Computed values

We ran DD-PBE0 on HSE06 geometries on a defect pair of manganese replacing gallium and a gallium monovacancy (Mn<sub>Ga</sub>–V<sub>Ga</sub>) in gallium nitride (GaN) (charge +1, spin 2, about C1 symmetry, nucleus: Ga with 4 N at 1.93 to 1.95 Å, 5.17 Å from the atom with the most spin) (remark: a state with opposed spins is lower; the ground state is unsure) and found that its nuclear quadrupole coupling constant (NQCC) of gallium-69 is 9.35 MHz and its N↑ − N↓ in the atom's Voronoi cell is -0.003 electrons.